Computed values

| compound | symmetry | theory | density of states within about 0.4 eV of the Fermi level [states/eV per atom] |
|---|---|---|---|
| tetragonal GeHf4Ni | I422, no. 97 | DFT-HSE06 | 0.770 |